Computed values

We ran DFT (r2SCAN) on A15 PtV<sub>3</sub> and found that its maximum magnetic moment on an individual atom is 0.71 Bohr magnetons, its saturation magnetisation μ_0M_s is 0.00 T, its magnitude of the spin polarization at the Fermi level is 0.0 % and its energy by which FM order is favored over the best competing order is -19 meV per magnetic atom.
When TlCa2BiTe4 (Cmmm) is calculated with r²SCAN, of the electrons alone, the Δn is 0.244 and the refractive index is 3.814.
When Ga<sub>2</sub>Pt<sub>2</sub>Lu (I4/mmm, tetragonal) is calculated with DFT (r2SCAN), the V/N is 18.0 Å³ per atom.
When CsW2O6 (Fd-3m) is calculated with DFT (r2SCAN), the solar absorption efficiency of a flat surface is 81 %, the localized surface plasmon resonance quality factor −ε<sub>1</sub>/ε<sub>2</sub> at 633 nm is 0.00, the reflectance at 633 nm is 8 %, the light transmittance τ<sub>v</sub> of a layer of thickness 10 nm under daylight illumination is 95 %, the polarization contrast in reflectance at 633 nm is 0 points and the intermediate principal plasma energy normalized to the largest is 1.
We ran r²SCAN+rVV10 on LuAgS<sub>2</sub> (R3m, rhombohedral) and found that its formation energy is -1.49 eV atom⁻¹.
We ran r²SCAN+rVV10 on pyrochlore AlF<sub>3</sub> and found that its formation energy is -3.87 eV atom⁻¹. Experimentally, AlF3 (trigonal, R-3c) has a formation enthalpy of -3.913 eV/atom (298.15 K).
We ran r²SCAN+rVV10 on BiTe2 (P4/nmm) and found that its magnetic moment is 0.00 μB/atom.
We ran an optimally tuned hybrid (PBE-based) on Sc3Ga5O12 (Pc) and found that its optimally tuned α<sub>SR</sub> is 27.3 % and its spread of the WF selected for tuning is 1.01 Å².